## (1 1 1)-oriented LiGa3 surface (Pm-3m, no. 221), 9.3-Å-thick slab
DFT-PBEsol results
surface energy: 0.6 J/m2

## (1 0 0)-oriented Hf2N2O surface (C2/m, no. 12), 17.8-Å-thick slab
MACE-MPA-0 (machine-learned potential) results
surface energy: 1.6 J/m2